Pm-3m Ti3InN(100) on P4/mmm Ba2Nb5O9(001), fit 2 / r²SCAN+rVV10 / work of separation 1.92 J/m² / shortest distance across 2.01 Å / contact potential 0.553 eV
SiO₂(011̄1) (P3₂21) with a CdSe(110) (F4̄3m) overlayer / r²SCAN+rVV10 / work of separation 0.211 J/m² / shortest distance across 2.14 Å / interface dipole 0.258 eV
W(110)/Mg-terminated KMgF₃(001) interface / r²SCAN+rVV10 (remark: this method failed a lab check: a work of adhesion's change between two substrates) / work of separation 0.570 J/m² / work of adhesion (at most twice the metal's surface energy) 0.571 J/m² / contact angle 149 degrees
BAsO₄(100) (I4̄) with a MoGe₂(100) (Pnma) overlayer / r²SCAN+rVV10 (remark: this method failed a lab check: work of separation) / work of separation 1.03 J/m²
Ag₂BaSnSe₄(001) (I222) with a CoGa(110) (Pm3̄m) overlayer, lattice match 2 / r²SCAN+rVV10 (remark: this method failed a lab check: work of separation) / work of separation 1.43 J/m²
Zr₂InN(101̄0) (P6₃/mmc) with an Al(100) (Fm3̄m) overlayer, lattice match 4 / r²SCAN+rVV10 / work of separation 1.53 J/m² / shortest distance across 2.76 Å / contact potential 0.399 eV
SrGd₂O₄(100) (Pnma) with a MoSe₂(0001) (P6₃/mmc) overlayer / r²SCAN+rVV10 / work of separation 0.396 J/m² / shortest distance across 3.20 Å / interface dipole 0.628 eV
P-3m1 BaMg2P2(0001) on Pmn21 Ag3AsS4(010) / r²SCAN+rVV10 / work of separation 0.919 J/m² / shortest distance across 2.16 Å / interface dipole -1.23 eV
PdF₄(110) (Fdd2) with an Er₂O₂Se(0001) (P3̄m1) overlayer / r²SCAN+rVV10 / work of separation 2.62 J/m² / shortest distance across 2.18 Å / interface dipole -4.19 eV
Au(111) (Fm3̄m) with a PdCu₃(111) (Pm3̄m) overlayer / r²SCAN+rVV10 / work of separation 2.77 J/m² / shortest distance across 2.55 Å / contact potential -0.307 eV
Mo₅Si₃(110) (I4/mcm) with a Lu(0001) (P6₃/mmc) overlayer / r²SCAN+rVV10 / work of separation 3.58 J/m² / shortest distance across 2.74 Å / contact potential -1.14 eV
B₆As(101̄1) (R3̄m) with a MgO(100) (Fm3̄m) overlayer / r²SCAN+rVV10 / work of separation 0.431 J/m² / shortest distance across 2.74 Å / interface dipole -0.224 eV
FeSe₂(001) (Pnnm) with an Ag(111) (Fm3̄m) overlayer, lattice match 3 / r²SCAN+rVV10 (remark: this method failed a lab check: work of separation) / work of separation 1.37 J/m²
CsHgF₃(100) (Pm3̄m) with a TiSi₂(010) (Cmcm) overlayer / r²SCAN+rVV10 (remark: this method failed a lab check: work of separation) / work of separation 3.28 J/m²
NdGa₂(101̄1) (P6/mmm) with a Mg(0001) (P6₃/mmc) overlayer / r²SCAN+rVV10 / work of separation 1.63 J/m² / shortest distance across 2.71 Å / contact potential -0.0525 eV
P63/mmc Ti2GaC(10-10) on Imma BaAg2(011) / r²SCAN+rVV10 / work of separation 1.27 J/m² / shortest distance across 2.63 Å / contact potential 1.67 eV
Pbam PbZrO3(100) on P4/nmm Bi2OS2(001) / r²SCAN+rVV10 / work of separation 0.497 J/m² / shortest distance across 2.54 Å / interface dipole 0.0378 eV
HgIn(112̄0) (R3̄m) with an AuZn(110) (Pm3̄m) overlayer / r²SCAN+rVV10 / work of separation 1.45 J/m² / shortest distance across 2.77 Å / contact potential 0.811 eV
MgI₂(0001) (P3̄m1) with a PtS₂(0001) (P3̄m1) overlayer / r²SCAN+rVV10 / work of separation 0.213 J/m² / shortest distance across 3.68 Å / interface dipole 0.191 eV
InGaN₂(100) (Pmc2₁) [wurtzite (11-20)] with an OsAs₂(010) (Pnnm) overlayer / r²SCAN+rVV10 / work of separation 1.77 J/m² / shortest distance across 1.84 Å / interface dipole -0.226 eV
F-43m ZnS(110) on C2/c SrGeO3(100) / r²SCAN+rVV10 / work of separation 0.859 J/m² / shortest distance across 1.92 Å / interface dipole 1.39 eV
Si₂N₂O(010) (Cmc2₁) with a KBr(100) (Fm3̄m) overlayer / r²SCAN+rVV10 / work of separation 1.34 J/m² / shortest distance across 2.34 Å / interface dipole -1.25 eV
CdZnTe₂(100) (P4̄m2) [zincblende (110)] with a K₂Pt(110) (Fm3̄m) overlayer / r²SCAN+rVV10 / work of separation 0.785 J/m² / shortest distance across 2.42 Å / interface dipole -2.07 eV
BN(0001) (P6₃/mmc) with a SrO(100) (Fm3̄m) overlayer / r²SCAN+rVV10 / work of separation 0.370 J/m² / shortest distance across 3.21 Å / interface dipole 0.296 eV
CsPbF₃(100) (Pm3̄m) with an Au(111) (Fm3̄m) overlayer / r²SCAN+rVV10 (remark: this method failed a lab check: work of separation) / work of separation 0.440 J/m²
FePt(101) (P4/mmm) with a MgAu(111) (Pm3̄m) overlayer / r²SCAN+rVV10 / work of separation 2.55 J/m² / shortest distance across 2.64 Å / contact potential -0.455 eV
Cu₃TaS₄(100) (P4̄3m) with a TiSi(110) (Pnma) overlayer / r²SCAN+rVV10 (remark: this method failed a lab check: work of separation) / work of separation 1.09 J/m²
SnS₂(0001) (P3̄m1) with an InSbS₃(001) (Pnma) overlayer / r²SCAN+rVV10 / work of separation 0.200 J/m² / shortest distance across 3.26 Å / interface dipole -0.0800 eV
P-31m Ta2N(10-10) on P21/m MoTe2(001) / r²SCAN+rVV10 / work of separation 1.54 J/m² / shortest distance across 2.73 Å / contact potential -0.432 eV
BaSb₂O₆(101̄1) (P3̄1m) with a Mg(101̄0) (P6₃/mmc) overlayer / r²SCAN+rVV10 (remark: this method failed a lab check: work of separation) / work of separation 2.37 J/m²
BaSnO₃(100) (Pm3̄m) with a ZnSe(100) (F4̄3m) overlayer, lattice match 2 / r²SCAN+rVV10 / work of separation 1.20 J/m² / shortest distance across 1.91 Å / interface dipole -0.121 eV
SnSe₂(0001) (P3̄m1) with a Ta₂Se(001) (P4/nmm) overlayer / r²SCAN+rVV10 (remark: this method failed a lab check: work of separation) / work of separation 0.476 J/m²